DFT results

[SevenNet-l3i5 (machine-learned potential)] BaPd2Ga (Pmmn): compression modulus = 51 GPa
[PET-OMat-S (machine-learned potential)] BiZr4Y4Sb3 (No. 38): compression modulus = 78 GPa
[PBEsol] Ni2PtCo3 (No. 12): compression modulus = 242 GPa
[HSEsol] VZnCd2Ga3 (C2/m): compression modulus = 98 GPa